Computed values

When 2H-metallic silver (-3% biaxial strain in the (0001) plane) is calculated with LDA, the DOS within ~0.2 eV of EF is 0.282 states/eV per atom, the mean magnitude of the group velocity on the Fermi surface is 13.33 10⁵ m/s and the average in-plane normal stress (+ tensile, − compressive) is -8.015 GPa. When monoclinic GeSi₅ (space group P2/m) (at 2 GPa) is calculated with GFN1-xTB (tight binding) (remark: without LO-TO splitting), the highest phonon wavenumber at q = 0 (without LO–TO splitting) is 464 cm-1. When orthorhombic Fe₂IrPd₃Ni₂ (space group Pmmm) is calculated with MACE-MPA-0 (machine-learned potential), the cell volume per atom is 13.5 A^3/atom. When monoclinic V₂TaNbS₈ (space group C2/m) is calculated with LDA, the formation enthalpy is -1.03 eV per atom. We ran rSCAN on cubic Laves phase NaAu₂ (at 2.5 GPa) and found that its DOS within ~0.2 eV of EF is 0.226 states/eV per atom. When cubic Ge₅SiN₈ (space group F4̄3m) (-3% biaxial strain in the (001) plane) is calculated with PBE+D2 (remark: doubtful), the orientationally averaged effective hole mass (harmonic average) is 0.698 mₑ. When TiAg (space group P4/nmm) is calculated with PBEsol, the mass density is 7.890 g/cm³, the average nearest-neighbor distance is 2.750 angstrom, the a-axis lattice constant is 3.227 angstrom, the c-axis lattice parameter is 6.294 angstrom and the average distance from the Ag site to its 9 nearest neighbors is 2.815 angstrom. In the lab, it shows a = 4.11 Å (tP4). We ran PBE on orthorhombic Al₄P₂AsSb (space group Pmm2) (+0.5% uniaxial strain along [100]) and found that its cell volume per atom is 23.7 A^3/atom. When trigonal InGaPAs (space group P3m1) (+2.4% biaxial strain in the (0001) plane) is calculated with GFN1-xTB (tight binding), the lowest optical phonon frequency at Γ (imaginary shown as negative) is 41.85 cm-1. When hexagonal Ru₂CO (space group P6̄m2) is calculated with WC, the DOS within ~0.2 eV of EF is 0.876 states/eV per atom. When monoclinic HfSi₅N₈ (space group Pm) is calculated with PBE, the me* is 0.94 mₑ. When orthorhombic In₄As₃Sb (space group Amm2) (-4.5% biaxial strain in the (001) plane, other dimensions held) is calculated with PBEsol, the elastic strain energy is 48.15 meV per atom and the average in-plane normal stress (+ tensile, − compressive) is -6.345 GPa. When orthorhombic AgNiSiO₄ (space group P2₁2₁2₁) is calculated with PBE+U, the a-axis lattice constant is 7.282 angstrom, the b lattice parameter is 7.321 angstrom and the c-axis lattice parameter is 7.472 angstrom. When calcite-type indium(III) borate is calculated with PBE, the second-order elastic constant C33 is 173.8 GPa, the second-order elastic constant C44 is 61.33 GPa, the polycrystalline Poisson's ratio ν (Hill average) is 0.303, the vL (polycrystal) is 6.718 km s⁻¹, the polycrystalline shear wave velocity is 3.571 km s⁻¹ and the Debye temperature from elastic constants is 536.1 K. We ran r2SCAN on PdS2 (space group Pbca) (-3% uniaxial strain along [001]) and found that its DOS within ~0.4 eV of EF is 0.219 states/eV per atom. We ran PBE on tetragonal WGeSi (space group I4mm) and found that its N(EF) is 0.143 states/eV per atom.